Computed values

Fe6Pd12Pt in R-3 was studied in r2SCAN meta-GGA, where its abs(m_spin) on Fe (SOC) equals 3.38 μB, its abs(m_spin) on Pd (SOC) equals 0.32 μB, its abs(m_spin) on Pt (SOC) equals 0.24 μB and its total ms (with SOC) equals 23.69 μB per formula unit.

RuReTa3 in P4/mmm was studied in r2SCAN meta-GGA, where its product of resistivity and electron mean free path along the least favourable axis equals 40.4 ×10⁻¹⁶ Ω m² and its transport spin polarization equals 6 %.

Within r2SCAN meta-GGA, AlFe4Hf3 in P4/mmm is found to have an electronic density of states N(EF) with SO coupling of 0.33 per eV per atom and a cohesive energy with SOC of 5.16 eV per atom.

Within r2SCAN meta-GGA, NdLiGe2 in Pnma is found to have an ε2 at 3 eV excluding the intraband (Drude) term of 17 and an ε2 at 5 eV excluding the intraband (Drude) term of 10.

Within r2SCAN meta-GGA, CuCaSr in Cmcm is found to have a modulus of rigidity (G) of 11.8 GPa, an elastic modulus (E) of 30.0 GPa, a Poisson ratio of 0.27, a ρ_calc of 3.12 g/cm^3, an inverse volume compressibility of 21.6 GPa and a universal anisotropy index A^U of 0.76.

Within r²SCAN + spin-orbit coupling, Li2HP3O9 in P1 is found to have a valence-band spin splitting Δv of 1 meV and a spin-splitting energy ΔE (CB) of 0.00 meV.

Within r2SCAN meta-GGA, MgScY2C in P4/mmm is found to have a real dielectric function ε1(633 nm) of 6.6 and an ε2 at 633 nm of 15.

Within r2SCAN meta-GGA, Sc6P2SeS3 in C2/m is found to have an EFG Vzz (P) of 0.19 ×10²¹ V/m², a ηQ(P) of 0.41, an EFG Vzz (Se) of 1.00 ×10²¹ V/m² and a ηQ(Se) of 0.70.

Within r2SCAN meta-GGA, Nb2V3Ga in P63/mmc is found to have a V–V nearest-neighbor distance of 2.38 Å, a distance between the nearest vanadium and gallium atoms of 2.61 Å and a distance between the nearest niobium and gallium atoms of 2.88 Å.

Within r2SCAN meta-GGA, CsCuRhF6 in Imma is found to have an energy above the convex hull of 0.0 meV atom⁻¹, a cohesive energy per atom of 3.86 eV per atom and a ρ_calc of 4.86 g/cm^3.

Within r²SCAN+rVV10, N2H8PtCl6 in Fm-3m is found to have a mean net atomic charge of N from Bader analysis of -1.13 e, a mean net atomic charge of H from Bader analysis of 0.49 e, a mean net atomic charge of Pt from Bader analysis of 1.08 e and a mean net atomic charge of Cl from Bader analysis of -0.46 e.

FeSr2O3Cl in P4/nmm was studied in r2SCAN meta-GGA, where its mean Fe spin magnetic moment including the spin polarization it induces equals 4.72 μB.